[r2SCAN on r2SCAN+rVV10 geometries] bare cubic TaN(100), distorted, surface Ta atom (bonded to 5 N, and to N of the adsorbate; 0.6 Å below the adsorbate-free surface's top heavy atom) beside intact adsorbed SiMe3(NMe2), coverage 0.65 per nm² (remark: the thin slab distorts; the surface is metastable, as it has a lower form; at best metastable, as a reacted form is lower): ground-state partial charge on Ta from Bader analysis = 1.92 e, QTAIM charge of Ta in the presence of the core hole, including the hole's charge = 1.42 e
[r2SCAN on r2SCAN+rVV10 geometries] clean (110) surface of tantalum, surface Ta atom (bonded to H and 10 Ta, and to O of the adsorbate; level with the adsorbate-free surface's top heavy atom) beside reacted EtOH (split into C2H5O (on Ta) and H (on Ta)), θ = 0.81 nm⁻² (remark: other products may be lower): ground-state partial charge on Ta from Bader analysis = 0.39 e, QTAIM charge of Ta in the presence of the core hole, including the hole's charge = -0.30 e
[r2SCAN on r2SCAN+rVV10 geometries] a-InGaZnO4 with OH coverage of 6.9 nm⁻², Ta atom (bonded to 5 Cl, and to O of the surface) of intact adsorbed TaCl5, θ = 0.86 nm⁻² (remark: one small patch, and a learned potential made the glass; the surface is metastable, as it has a lower form; at best metastable, as a reacted form is lower; a bond of the surface opens): ground-state partial charge on Ta from Bader analysis = 2.60 e